## RbAu(SO4)2 [P-1, No. 2]
HSE06+D3 results
computed least direct gap: 3.79 eV
density: 4.59 g/cm³
energy above competing phases: -31 meV/atom

## Y6RhS5 (10-1) surface [C2/m, No. 12]
r²SCAN results
surface energy: 0.78 J/m²